Relaxed structures from a DFT study of Zn on Ga's site at the As core of the perfect 60° dislocation in GaAs (F-43m)

They can include metastable forms and reference structures, such as a clean host or a free molecule. Learned potentials proposed many of the starting structures, and made any amorphous part.

The defect in the dipole's cell (As288Ga287Zn, charge -1), relaxed in r2SCAN:
576
Lattice="18.9511 -19.7375 -0.8986 22.6495 19.7375 0.508 0 0 16.0337" pbc="T T T"
As 24.827 -0.431 -0.232
As 23.018 -3.707 0.01
Ga 18.338 -2.88 -0.005
Ga 25.323 -2.869 0.012
Ga 23.185 -6.172 0.139
As 16.103 -3.756 0.082
As 20.644 -16.862 0.212
Ga 23.036 -16.044 0.175
As 23.207 -13.568 0.23
Ga 25.578 -12.763 0.223
As 25.61 -10.268 0.234
Ga 20.938 -9.457 0.219
As 20.88 -6.994 0.161
As 27.961 -6.918 0.205
Ga 16.274 -6.195 0.22
As 30.338 -3.431 0.187
Ga 16.128 -16.038 0.267
As 16.283 -13.584 0.325
Ga 18.591 -12.746 0.262
As 18.632 -10.289 0.264
Ga 27.955 -9.441 0.265
Ga 30.3 -5.99 0.27
Ga 14.076 -9.482 0.383
As 14.018 -7.061 0.387
Ga 11.647 -3.02 0.411
As 11.139 -0.649 0.376
As 11.791 -10.29 0.509
Ga 32.877 -2.738 0.494
Ga 9.478 -6.367 0.619
As 7.165 -7.048 0.723
As 9.472 -3.987 0.743
As 40.429 -0.438 0.662
As 33.505 -0.318 0.742
Ga 35.917 0.444 0.692
As 36.464 2.866 0.838
Ga 5.18 -2.84 0.874
Ga 1.204 0.443 1.043
Ga 32.14 3.972 1.009
Ga 34.449 7.042 0.959
As 5.728 -0.43 1.062
Ga 8.166 0.372 1.074
As 8.834 2.766 1.123
As 29.903 3.116 1.149
As 32.134 6.36 1.059
As 11.31 5.99 1.239
Ga 27.562 7.081 1.237
Ga 29.817 10.284 1.162
Ga 11.32 3.42 1.272
As 25.314 6.191 1.35
Ga 13.636 6.914 1.322
As 13.656 9.442 1.271
As 27.524 9.499 1.255
Ga 15.997 10.269 1.346
Ga 22.974 10.284 1.349
Ga 25.335 13.596 1.338
Ga 25.445 3.746 1.41
As 18.403 6.152 1.404
Ga 20.708 6.983 1.4
As 20.669 9.445 1.374
As 23.031 12.74 1.378
As 16.064 12.759 1.352
Ga 18.424 13.557 1.395
As 25.511 16.045 1.417
As 14.446 -0.546 1.538
As 16.25 2.833 1.458
As 23.212 2.862 1.501
Ga 18.55 3.685 1.488
As 18.622 16.021 1.457
Ga 20.998 16.865 1.464
As 21.366 -0.44 1.747
Ga 16.673 0.385 1.665
Ga 23.622 0.423 1.729
As 28.278 -0.353 1.772
As 19.523 -3.718 2.022
Ga 21.797 -2.881 1.984
As 26.606 -3.656 2.062
Ga 14.935 -2.928 2.068
Ga 28.949 -2.768 2.119
Ga 30.272 0.909 2.072
Ga 19.54 -16.026 2.22
Ga 22.056 -12.743 2.229
As 22.101 -10.273 2.226
Ga 24.429 -9.45 2.223
As 17.427 -7.016 2.224
As 24.391 -6.973 2.162
Ga 19.705 -6.173 2.157
Ga 26.719 -6.137 2.185
As 17.201 -16.885 2.26
As 19.719 -13.567 2.26
Ga 15.188 -12.732 2.343
As 29.12 -10.322 2.289
Ga 17.492 -9.463 2.273
As 31.477 -6.887 2.305
As 15.206 -10.298 2.372
Ga 12.876 -6.266 2.409
As 12.754 -3.855 2.394
Ga 10.644 -9.521 2.536
Ga 33.853 -6.123 2.452
As 34.015 -3.637 2.505
As 10.618 -7.124 2.595
Ga 36.452 -2.863 2.568
As 36.972 -0.433 2.685
Ga 39.357 0.42 2.675
Ga 6.077 -6.203 2.752
Ga 8.465 -3.095 2.793
Ga 32.574 0.731 2.791
As 6.161 -3.774 2.851
Ga 35.467 3.787 2.862
As 35.545 6.209 2.942
As 2.28 -0.414 3.041
As 33.173 3.087 2.982
As 9.057 -0.734 3.09
Ga 4.666 0.442 3.063
As 5.219 2.867 3.092
Ga 7.687 3.606 3.12
Ga 30.998 7.118 3.086
As 30.968 9.518 3.143
Ga 28.762 3.91 3.17
As 7.763 6.108 3.152
As 28.718 6.317 3.224
Ga 10.139 6.879 3.221
As 12.675 2.702 3.305
As 14.877 6.12 3.349
As 24.114 9.459 3.345
Ga 12.486 10.315 3.254
Ga 26.395 10.311 3.276
As 26.428 12.745 3.325
Ga 13.149 0.236 3.421
As 26.599 2.918 3.42
Ga 14.987 3.632 3.422
As 21.882 6.161 3.409
Ga 17.201 6.964 3.394
Ga 24.16 7.01 3.358
As 17.179 9.443 3.359
Ga 19.507 10.264 3.378
As 19.573 12.73 3.396
Ga 21.903 13.567 3.392
Ga 24.439 16.894 3.436
As 19.766 2.858 3.517
Ga 22.038 3.705 3.49
As 22.101 16.023 3.458
As 17.902 -0.447 3.717
Ga 20.16 0.411 3.709
Ga 27.046 0.502 3.723
As 24.827 -0.432 3.776
As 23.017 -3.707 4.019
Ga 18.339 -2.881 4.004
Ga 25.323 -2.87 4.021
Ga 23.185 -6.171 4.149
As 16.104 -3.756 4.09
As 20.654 -16.86 4.214
Ga 23.042 -16.031 4.202
As 23.198 -13.561 4.24
As 25.611 -10.277 4.237
Ga 20.937 -9.457 4.227
As 20.879 -6.995 4.169
As 27.96 -6.922 4.213
Ga 16.274 -6.196 4.228
As 30.337 -3.433 4.196
Ga 16.127 -16.038 4.277
As 16.283 -13.583 4.333
Ga 25.566 -12.773 4.251
Ga 18.59 -12.744 4.271
As 18.63 -10.288 4.273
Ga 27.957 -9.445 4.275
Ga 30.3 -5.993 4.278
Ga 14.076 -9.482 4.391
As 14.018 -7.061 4.395
Ga 11.65 -3.023 4.421
As 11.144 -0.651 4.39
As 11.791 -10.29 4.517
Ga 32.876 -2.739 4.503
Ga 9.48 -6.372 4.628
As 7.165 -7.049 4.731
As 40.433 -0.437 4.67
Ga 35.916 0.443 4.701
As 9.476 -3.992 4.752
As 33.504 -0.318 4.751
As 36.463 2.866 4.847
Ga 5.176 -2.852 4.881
Ga 32.139 3.972 5.017
Ga 34.449 7.042 4.967
As 5.715 -0.438 5.076
Ga 8.145 0.33 5.071
Ga 1.208 0.443 5.051
As 32.134 6.36 5.067
As 8.828 2.743 5.151
As 29.902 3.115 5.157
Ga 27.562 7.08 5.245
Ga 29.817 10.283 5.17
Ga 11.36 3.441 5.27
As 11.316 5.997 5.253
Ga 13.649 6.917 5.331
As 13.657 9.442 5.28
As 27.524 9.499 5.263
Ga 25.335 13.593 5.347
Ga 25.446 3.746 5.418
As 18.405 6.152 5.413
As 25.314 6.191 5.358
Ga 20.709 6.983 5.409
As 20.67 9.445 5.382
Ga 16 10.269 5.354
Ga 22.974 10.284 5.357
As 23.03 12.74 5.387
As 16.064 12.759 5.361
Ga 18.424 13.557 5.404
As 25.507 16.043 5.426
As 14.451 -0.548 5.547
As 16.257 2.832 5.469
As 23.212 2.862 5.51
Ga 18.555 3.685 5.498
As 18.623 16.021 5.465
Ga 21 16.865 5.472
Ga 16.678 0.384 5.674
Ga 23.622 0.423 5.737
As 21.367 -0.439 5.755
As 28.278 -0.355 5.78
As 19.523 -3.718 6.03
Ga 21.797 -2.88 5.992
As 26.605 -3.657 6.07
Ga 14.937 -2.931 6.077
Ga 28.948 -2.77 6.128
Ga 30.271 0.908 6.08
Ga 19.548 -16.026 6.228
Ga 22.052 -12.74 6.247
As 22.1 -10.272 6.235
Ga 24.431 -9.458 6.232
As 17.426 -7.016 6.233
As 24.392 -6.979 6.168
Ga 19.704 -6.174 6.165
Ga 26.719 -6.139 6.193
As 17.207 -16.885 6.266
As 19.718 -13.566 6.269
As 29.12 -10.322 6.3
Ga 17.491 -9.462 6.282
As 31.477 -6.888 6.314
Ga 15.188 -12.732 6.352
As 15.205 -10.298 6.381
Ga 12.877 -6.268 6.418
As 12.756 -3.856 6.404
Ga 10.645 -9.524 6.545
Ga 33.853 -6.123 6.461
As 34.015 -3.638 6.513
As 10.62 -7.127 6.604
Ga 36.453 -2.863 6.577
As 36.974 -0.433 6.693
Ga 39.36 0.42 6.683
Ga 6.078 -6.204 6.76
Ga 8.466 -3.096 6.798
Ga 32.573 0.731 6.799
As 6.162 -3.775 6.861
Ga 35.465 3.788 6.87
As 33.172 3.087 6.99
As 35.544 6.21 6.95
As 9.053 -0.731 7.099
As 2.277 -0.413 7.052
Ga 4.66 0.438 7.082
As 5.211 2.865 7.112
Ga 7.663 3.615 7.145
Ga 30.998 7.118 7.095
Ga 28.761 3.91 7.179
As 7.764 6.11 7.169
As 28.718 6.317 7.232
Ga 10.143 6.881 7.239
As 30.968 9.518 7.152
As 12.673 2.702 7.314
Ga 12.487 10.315 7.264
Ga 26.395 10.31 7.284
As 26.428 12.745 7.334
Ga 13.15 0.232 7.428
As 26.599 2.918 7.429
Ga 14.99 3.632 7.429
As 14.879 6.12 7.36
As 21.883 6.161 7.418
Ga 17.204 6.964 7.404
Ga 24.161 7.01 7.367
As 17.179 9.443 7.368
As 24.114 9.459 7.353
Ga 19.508 10.264 7.387
As 19.573 12.73 7.405
Ga 21.903 13.566 7.401
Ga 24.438 16.893 7.446
As 19.769 2.858 7.527
Ga 22.041 3.705 7.499
As 22.1 16.023 7.467
As 17.904 -0.448 7.726
Ga 20.161 0.411 7.718
Ga 27.046 0.502 7.732
As 24.827 -0.432 7.785
As 23.018 -3.707 8.026
Ga 18.34 -2.881 8.013
Ga 25.323 -2.87 8.029
As 16.105 -3.757 8.1
As 20.653 -16.86 8.226
Ga 23.041 -16.031 8.23
As 25.611 -10.278 8.247
Ga 20.937 -9.457 8.239
As 20.879 -6.995 8.178
As 27.96 -6.922 8.222
Ga 16.274 -6.196 8.237
Ga 23.185 -6.171 8.155
As 30.337 -3.434 8.204
Ga 16.127 -16.038 8.282
As 16.283 -13.584 8.341
As 23.198 -13.561 8.253
Ga 25.566 -12.774 8.276
Ga 18.59 -12.744 8.281
As 18.63 -10.288 8.281
Ga 27.957 -9.445 8.288
Ga 30.3 -5.993 8.288
Ga 14.076 -9.483 8.401
As 14.018 -7.061 8.404
Ga 11.649 -3.022 8.43
As 11.144 -0.648 8.396
As 11.791 -10.29 8.527
Ga 32.876 -2.739 8.511
Ga 9.48 -6.372 8.635
As 7.165 -7.049 8.74
As 40.432 -0.437 8.679
Ga 35.917 0.443 8.708
As 9.476 -3.993 8.758
As 33.505 -0.319 8.759
Ga 5.177 -2.852 8.892
As 36.463 2.866 8.853
Ga 32.139 3.972 9.026
Ga 34.449 7.042 8.976
As 5.715 -0.438 9.09
Ga 8.146 0.33 9.084
Ga 1.208 0.443 9.065
As 8.828 2.743 9.149
As 32.134 6.36 9.076
As 29.902 3.116 9.166
Ga 29.817 10.283 9.179
Ga 11.36 3.441 9.281
As 11.316 5.997 9.267
Ga 13.649 6.917 9.342
Ga 27.562 7.08 9.254
As 13.657 9.442 9.291
As 27.524 9.499 9.272
Ga 25.446 3.746 9.427
As 18.405 6.152 9.422
As 25.314 6.191 9.367
Ga 20.71 6.983 9.418
As 20.67 9.445 9.391
Ga 16 10.269 9.363
Ga 22.974 10.284 9.365
As 23.03 12.74 9.395
As 16.064 12.759 9.37
Ga 18.424 13.557 9.412
Ga 25.335 13.594 9.355
As 25.507 16.043 9.435
As 16.258 2.833 9.476
As 23.212 2.862 9.519
Ga 18.556 3.686 9.505
As 18.623 16.021 9.474
Ga 21 16.865 9.482
As 14.451 -0.548 9.556
Ga 16.677 0.384 9.682
Ga 23.622 0.423 9.746
As 21.367 -0.44 9.764
As 28.278 -0.353 9.789
As 19.524 -3.718 10.039
Ga 21.798 -2.881 10.001
As 26.606 -3.656 10.077
Ga 14.937 -2.93 10.086
Ga 28.949 -2.768 10.136
Ga 30.272 0.909 10.088
Ga 19.539 -16.025 10.236
As 22.101 -10.273 10.244
Ga 24.43 -9.451 10.241
As 17.427 -7.016 10.242
As 24.391 -6.974 10.174
Ga 19.705 -6.174 10.174
Ga 26.719 -6.137 10.202
As 17.201 -16.885 10.272
As 19.719 -13.566 10.277
Ga 22.056 -12.743 10.265
As 29.12 -10.322 10.311
Ga 17.492 -9.463 10.291
As 31.477 -6.887 10.323
Ga 15.188 -12.733 10.36
As 15.206 -10.298 10.389
Ga 12.876 -6.267 10.426
As 12.755 -3.855 10.413
Ga 33.853 -6.123 10.469
As 34.015 -3.637 10.522
Ga 10.644 -9.521 10.554
As 10.618 -7.124 10.614
Ga 36.452 -2.863 10.585
As 36.972 -0.433 10.701
Ga 39.357 0.42 10.691
Ga 6.077 -6.204 10.769
Ga 8.466 -3.1 10.805
Ga 32.574 0.731 10.807
As 6.161 -3.776 10.871
Ga 35.467 3.787 10.878
As 33.173 3.087 10.998
As 35.545 6.209 10.959
As 9.047 -0.739 11.107
As 2.28 -0.414 11.062
Ga 4.665 0.443 11.1
As 5.217 2.867 11.132
Ga 30.999 7.118 11.103
Ga 7.687 3.604 11.17
Ga 28.762 3.911 11.188
As 7.763 6.107 11.186
As 28.718 6.317 11.241
As 30.968 9.519 11.161
As 12.676 2.704 11.323
Ga 10.139 6.88 11.257
Ga 12.485 10.315 11.275
Ga 26.395 10.31 11.293
As 26.428 12.744 11.343
Ga 13.147 0.237 11.434
As 26.599 2.918 11.437
Ga 14.988 3.632 11.435
As 14.877 6.121 11.371
As 21.883 6.161 11.427
Ga 17.202 6.964 11.413
Ga 24.16 7.01 11.375
As 17.179 9.443 11.377
As 24.114 9.458 11.362
Ga 19.507 10.264 11.395
As 19.573 12.73 11.413
Ga 21.903 13.567 11.41
As 19.766 2.858 11.536
Ga 22.039 3.705 11.508
As 22.101 16.023 11.475
Ga 24.438 16.894 11.456
As 17.902 -0.447 11.735
Ga 20.16 0.411 11.727
Ga 27.047 0.502 11.74
As 24.827 -0.431 11.794
As 23.018 -3.707 12.035
Ga 18.339 -2.881 12.021
Ga 25.323 -2.869 12.038
As 16.104 -3.756 12.109
As 20.643 -16.861 12.228
Ga 20.938 -9.457 12.247
As 20.88 -6.994 12.186
As 27.961 -6.917 12.229
Ga 16.274 -6.196 12.246
Ga 23.186 -6.172 12.165
As 30.338 -3.431 12.212
Ga 16.128 -16.038 12.292
Ga 23.032 -16.044 12.256
As 23.207 -13.568 12.262
Ga 25.58 -12.764 12.304
Ga 18.591 -12.746 12.29
As 18.632 -10.289 12.29
As 25.61 -10.269 12.25
Ga 27.956 -9.44 12.297
Ga 30.3 -5.99 12.296
As 16.283 -13.584 12.35
Ga 14.076 -9.482 12.409
As 14.018 -7.061 12.412
Ga 11.647 -3.02 12.437
As 11.14 -0.647 12.399
As 11.791 -10.29 12.535
Ga 32.877 -2.738 12.519
Ga 9.478 -6.367 12.646
As 7.165 -7.048 12.749
As 40.429 -0.438 12.686
Ga 35.917 0.444 12.717
As 9.472 -3.987 12.772
As 33.505 -0.318 12.767
Ga 5.179 -2.842 12.9
As 36.464 2.866 12.862
Ga 32.14 3.972 13.034
Ga 34.449 7.042 12.984
As 5.724 -0.434 13.104
Ga 1.204 0.443 13.072
Ga 8.162 0.362 13.082
As 32.134 6.36 13.084
As 8.823 2.753 13.177
As 29.903 3.116 13.174
Ga 29.817 10.284 13.187
Ga 11.316 3.42 13.272
As 11.308 5.99 13.28
Ga 13.635 6.913 13.35
Ga 27.562 7.081 13.263
As 13.656 9.441 13.299
As 27.524 9.5 13.28
Ga 25.445 3.746 13.435
As 18.404 6.152 13.431
As 25.314 6.191 13.375
Ga 20.708 6.983 13.426
As 20.67 9.445 13.399
Ga 15.997 10.268 13.372
Ga 22.973 10.284 13.374
As 23.03 12.74 13.404
As 16.064 12.759 13.378
Ga 18.424 13.556 13.42
Ga 25.335 13.595 13.364
As 25.51 16.045 13.444
As 16.25 2.834 13.487
As 23.212 2.862 13.527
Ga 18.55 3.685 13.515
As 18.622 16.02 13.482
Ga 20.998 16.865 13.49
As 14.445 -0.545 13.566
Ga 16.673 0.385 13.69
As 21.367 -0.44 13.772
As 28.279 -0.353 13.797
Ga 23.622 0.423 13.754
As 19.523 -3.718 14.048
Ga 21.797 -2.881 14.009
As 26.606 -3.655 14.086
Ga 14.934 -2.927 14.094
Ga 28.949 -2.768 14.145
Ga 30.272 0.909 14.097
Ga 19.544 -16.028 14.245
Ga 24.433 -9.454 14.248
As 24.392 -6.975 14.185
Ga 19.705 -6.173 14.182
Ga 26.719 -6.136 14.21
As 17.203 -16.885 14.283
As 19.72 -13.568 14.285
Ga 22.057 -12.743 14.264
As 22.102 -10.273 14.252
As 29.126 -10.313 14.316
Ga 17.492 -9.463 14.299
As 17.427 -7.016 14.25
As 31.479 -6.882 14.331
Ga 15.189 -12.733 14.369
As 15.206 -10.298 14.398
Ga 12.876 -6.266 14.434
As 12.754 -3.855 14.42
Ga 33.855 -6.12 14.477
As 34.016 -3.635 14.53
Ga 10.644 -9.521 14.562
As 10.618 -7.124 14.621
Ga 36.453 -2.862 14.594
As 36.973 -0.433 14.71
Ga 39.357 0.42 14.7
Ga 6.078 -6.201 14.777
Ga 8.462 -3.083 14.818
Ga 32.574 0.731 14.816
As 6.161 -3.773 14.878
Ga 35.467 3.787 14.887
As 33.173 3.087 15.007
As 35.544 6.21 14.967
As 9.045 -0.718 15.119
As 2.273 -0.419 15.068
Ga 4.645 0.462 15.098
As 5.221 2.849 15.127
Ga 30.999 7.118 15.112
Zn 7.656 3.622 15.159
Ga 28.762 3.911 15.196
As 7.767 6.096 15.186
As 28.719 6.317 15.249
As 30.968 9.518 15.169
As 12.653 2.707 15.33
Ga 10.109 6.89 15.255
Ga 12.486 10.323 15.281
Ga 26.395 10.311 15.301
Ga 13.141 0.246 15.443
As 26.599 2.918 15.446
Ga 14.971 3.63 15.445
As 14.873 6.119 15.377
As 21.882 6.161 15.435
Ga 17.198 6.963 15.42
Ga 24.16 7.01 15.383
As 17.178 9.442 15.385
As 24.114 9.459 15.37
Ga 19.506 10.263 15.403
As 19.572 12.729 15.422
As 26.428 12.745 15.351
Ga 21.901 13.566 15.418
As 19.766 2.858 15.544
Ga 22.038 3.705 15.515
As 22.099 16.022 15.483
Ga 24.435 16.893 15.463
As 17.9 -0.447 15.743
Ga 20.159 0.411 15.735
Ga 27.047 0.502 15.749
